Computed values

r²SCAN+rVV10 on rev-vdW-DF2 geometries run on adsorbate-free Al(111) surface, ordered monolayer of the thiol C6H5F9S (R-SH → RS* + ½ H2, R = 1H,1H,2H,2H-perfluorohexyl), 2.9 molecules/nm², 1 per cell (remark: this kind of calculation missed its lab check; such changes were mostly too negative; a thicker slab binds a little more weakly) finished: work function shift ΔΦ on coating = 0.15 eV
r²SCAN+rVV10 on rev-vdW-DF2 geometries run on unmodified GaN (101̄0) surface, ordered monolayer of the carboxylic acid C5H10O2 (R-COOH → RCOO* + H*, R = butyl, H* on a surface anion), 4.06 molecules/nm², 2 per cell (remark: this kind of calculation missed its lab check; such changes were mostly too negative) finished: work function shift relative to the uncoated surface, from the vacuum potential step in the absence of band bending = -0.89 eV
optB88-vdW on rev-vdW-DF2 geometries run on bare ZnO(101̄0) in the wurtzite structure, ordered monolayer of the carboxylic acid C13H23F3O2 (R-COOH → RCOO* + H*, R = 12,12,12-trifluorododecyl, H* on a surface anion), 3.98 molecules/nm², 2 per cell (remark: this kind of calculation missed its lab check; such changes were mostly too negative) finished: work function shift relative to the uncoated surface, from the vacuum potential step in the absence of band bending = 0.64 eV
BEEF-vdW on rev-vdW-DF2 geometries run on clean tetragonal W₂N(001) with the β-Mo₂N structure, ordered monolayer of the phosphonic acid C6H7O3P (R-PO(OH)2 → RPO3H* + ½ H2, R = phenyl), 3.64 molecules/nm², 2 per cell (remark: this kind of calculation missed its lab check; such changes were mostly too negative) finished: work function shift ΔΦ on coating = -1.56 eV
optB88-vdW on rev-vdW-DF2 geometries run on adsorbate-free Cu(110) surface, ordered monolayer of the phosphonic acid C8H19O3P (R-PO(OH)2 → RPO3H* + ½ H2, R = octyl), 3.72 molecules/nm², 1 per cell (remark: this kind of calculation missed its lab check; such changes were mostly too negative; noisy by about 0.05 eV; a thicker slab binds a little more weakly) finished: work function shift ΔΦ on coating = -0.63 eV
optB88-vdW on rev-vdW-DF2 geometries run on bare AlN(10-10), ordered monolayer of the thiol C11H25NS (R-SH → RS* + H*, R = 11-aminoundecyl, H* on a surface anion), 4.32 molecules per nm², 2 per cell (remark: this kind of calculation missed its lab check; such changes were mostly too negative) finished: work function shift relative to the uncoated surface, from the vacuum potential step in the absence of band bending = -0.57 eV
optB88-vdW on rev-vdW-DF2 geometries run on adsorbate-free Rh(111) surface, ordered monolayer of the sulfonic acid C4H10O3S (R-SO3H → RSO3* + ½ H2, R = butyl), 4.6 molecules/nm², 2 per cell (remark: this kind of calculation missed its lab check; such changes were mostly too negative; noisy by about 0.05 eV) finished: work function shift ΔΦ on coating = -1.33 eV
optB88-vdW on rev-vdW-DF2 geometries run on adsorbate-free Ta(110) surface, ordered monolayer of the thiol C12H23F3S (R-SH → RS* + ½ H2, R = 12,12,12-trifluorododecyl), 3.26 molecules/nm², 1 per cell (remark: this kind of calculation missed its lab check; such changes were mostly too negative; noisy by about 0.05 eV) finished: work function shift ΔΦ on coating = -1.30 eV
rev-vdW-DF2 run on bare TiN(100), ordered monolayer of the thiol C11H22S (R-SH → RS* + ½ H2, R = undec-10-enyl), 3.2 molecules per nm², 2 per cell (remark: this kind of calculation missed its lab check; such changes were mostly too negative) finished: work function shift ΔΦ on coating = 1.04 eV
optB88-vdW on rev-vdW-DF2 geometries run on uncoated rutile-phase GeO₂(110), ordered monolayer of the thiol C10H5F17S (R-SH → RS* + H*, R = 1H,1H,2H,2H-perfluorodecyl, H* on a surface anion), 3.74 molecules/nm², 2 per cell (remark: this kind of calculation missed its lab check; sensitive to the slab's thickness; such changes were mostly too negative) finished: work function shift relative to the uncoated surface, from the vacuum potential step in the absence of band bending = -0.47 eV
rev-vdW-DF2 run on bare anatase TiO2(101), ordered monolayer of the alcohol C10H5F17O (R-OH → RO* + H*, R = 1H,1H,2H,2H-perfluorodecyl, H* on a surface anion), 2.07 molecules per nm², 2 per cell (remark: this kind of calculation missed its lab check; such changes were mostly too negative) finished: work function shift relative to the uncoated surface, from the vacuum potential step in the absence of band bending = -0.74 eV
optB88-vdW on rev-vdW-DF2 geometries run on uncovered (0001) surface of the hexagonal phase of La₂O₃, ordered monolayer of the sulfonic acid C8H18O3S (R-SO3H → RSO3* + H*, R = octyl, H* on a surface anion), 2.99 molecules/nm², 2 per cell (remark: this kind of calculation missed its lab check; such changes were mostly too negative; includes a rearrangement of the surface) finished: work function shift relative to the uncoated surface, from the vacuum potential step in the absence of band bending = -0.38 eV
BEEF-vdW on rev-vdW-DF2 geometries run on adsorbate-free Pt(111) surface, ordered monolayer of the phosphonic acid C18H39O3P (R-PO(OH)2 → RPO3H* + ½ H2, R = octadecyl), 5 molecules/nm², 1 per cell (remark: this kind of calculation missed its lab check; such changes were mostly too negative; includes a rearrangement of the surface) finished: work function shift ΔΦ on coating = -2.15 eV
BEEF-vdW on rev-vdW-DF2 geometries run on bare β-Ga2O3(010), ordered monolayer of the thiol C4H10S (R-SH → RS* + H*, R = butyl, H* on a surface anion), 1.46 molecules per nm², 1 per cell (remark: this kind of calculation missed its lab check; such changes were mostly too negative) finished: work function shift relative to the uncoated surface, from the vacuum potential step in the absence of band bending = -1.47 eV
rev-vdW-DF2 run on 4H-SiC (0001) bearing a single OH on each uppermost Si atom, ordered monolayer of the silanetriol C11H24O3Si (O-H* + R-Si(OH)3 → O-Si(OH)2R* + H2O, R = undec-10-enyl), 3.49 molecules/nm², 2 per cell (remark: this kind of calculation missed its lab check; on the hexagonally stacked one of this polytype's two terraces; such changes were mostly too negative; the silanes aren't cross-linked; the uncoated slab has two close forms, which differ in work function) finished: work function shift relative to the uncoated surface, from the vacuum potential step in the absence of band bending = 1.03 eV
BEEF-vdW on rev-vdW-DF2 geometries run on unmodified MgO (100) surface, ordered monolayer of the carboxylic acid C5H10O2 (R-COOH → RCOO* + H*, R = butyl, H* on a surface anion), 3.79 molecules/nm², 1 per cell (remark: this kind of calculation missed its lab check; such changes were mostly too negative) finished: work function shift relative to the uncoated surface, from the vacuum potential step in the absence of band bending = 1.00 eV
BEEF-vdW on rev-vdW-DF2 geometries run on adsorbate-free Ru(0001) surface, ordered monolayer of the amine C6H7N (R-NH2 → RNH2*, R = phenyl), 4.54 molecules/nm², 2 per cell (remark: this kind of calculation missed its lab check; such changes were mostly too negative; not every molecule is bonded to the surface) finished: work function shift ΔΦ on coating = -1.71 eV
rev-vdW-DF2 run on bare Ir(111), ordered monolayer of the thiol C7H8S (R-SH → RS* + ½ H2, R = benzyl), 3.93 molecules per nm², 2 per cell (remark: this kind of calculation missed its lab check; such changes were mostly too negative) finished: work function shift ΔΦ on coating = -1.90 eV
BEEF-vdW on rev-vdW-DF2 geometries run on monoclinic HfO₂(1̄11), hydroxylated with 2.3 singly coordinated (terminal) OH and 2.3 bridging OH per nm², ordered monolayer of the aminosilane C8H21NSi (O-H* + R-SiMe2(NMe2) → O-SiMe2R* + HNMe2, R = butyl), 2.29 molecules/nm², 1 per cell (remark: this kind of calculation missed its lab check; such changes were mostly too negative) finished: work function shift relative to the uncoated surface, from the vacuum potential step in the absence of band bending = -0.27 eV
optB88-vdW on rev-vdW-DF2 geometries run on OH-terminated α-quartz SiO₂(0001) with 9.7 geminal OH groups per nm², ordered monolayer of the aminosilane C10H12F5NSi (O-H* + R-SiMe2(NMe2) → O-SiMe2R* + HNMe2, R = pentafluorophenyl), 3.25 molecules/nm², 2 per cell (remark: this kind of calculation missed its lab check; such changes were mostly too negative; includes a rearrangement of the surface) finished: work function shift relative to the uncoated surface, from the vacuum potential step in the absence of band bending = 0.09 eV
r²SCAN+rVV10 on rev-vdW-DF2 geometries run on bare RuAl(110), ordered monolayer of the alkyne C20H38 (R-C≡CH → RCC* + ½ H2, R = octadecyl), 3.99 molecules per nm², 1 per cell (remark: this kind of calculation missed its lab check; r2SCAN+rVV10's magnetism here may be an artefact; such changes were mostly too negative) finished: work function shift ΔΦ on coating = -0.76 eV
r²SCAN+rVV10 on rev-vdW-DF2 geometries run on adsorbate-free Ag(111) surface, ordered monolayer of the phosphonic acid C6H7O3P (R-PO(OH)2 → RPO3* + H2, R = phenyl), 3.97 molecules/nm², 2 per cell (remark: this kind of calculation missed its lab check; such changes were mostly too negative) finished: work function shift ΔΦ on coating = 0.46 eV
BEEF-vdW on rev-vdW-DF2 geometries run on uncoated rutile-phase SnO₂(110), ordered monolayer of the carboxylic acid C13H26O2 (R-COOH → RCOO* + H*, R = dodecyl, H* on a surface anion), 3.11 molecules/nm², 2 per cell (remark: this kind of calculation missed its lab check; sensitive to the slab's thickness; such changes were mostly too negative) finished: work function shift relative to the uncoated surface, from the vacuum potential step in the absence of band bending = -1.67 eV
r²SCAN+rVV10 on rev-vdW-DF2 geometries run on Si(111), with one OH on each top Si atom, ordered monolayer of the silanetriol C10H7F17O3Si (O-H* + R-Si(OH)3 → O-Si(OH)2R* + H2O, R = 1H,1H,2H,2H-perfluorodecyl), 2.23 molecules/nm², 2 per cell (remark: this kind of calculation missed its lab check; such changes were mostly too negative; the silanes aren't cross-linked) finished: work function shift relative to the uncoated surface, from the vacuum potential step in the absence of band bending = 0.58 eV